Computed values

When orthorhombic Zn$_{2}$SO (space group Pmc2$_{1}$) is calculated with r2SCAN meta-GGA, the highest Γ-point phonon frequency of the simulation cell is 489.4 cm-1 and the formation energy referenced to the P63mc phases of ZnO and ZnS is 70.65 meV atom⁻¹.
We ran EAM (force field) on tetragonal CoNiAl$_{4}$ (space group P4/mmm) and found that its highest Γ-point phonon frequency of the simulation cell is 357.8 cm-1 and its formation energy referenced to the Fm-3m phases of CoAl$_{2}$ and NiAl$_{2}$ is 0.279 meV atom⁻¹.
When ordered Cd0.25Hg0.75S0.25Se0.25Te0.5 (space group Cm, monoclinic) is calculated with r2SCAN meta-GGA, the highest Γ-point phonon frequency of the simulation cell is 240.2 cm-1 and the formation energy referenced to the P-42m phases of Cd$_{4}$SSeTe$_{2}$ and Hg$_{4}$SSeTe$_{2}$ is 3.061 meV atom⁻¹.
We ran DFT (PBEsol) on monoclinic Pb$_{4}$CdTe$_{2}$Se$_{3}$ (space group Cm) and found that its highest Γ-point phonon frequency of the simulation cell is 135.9 cm-1.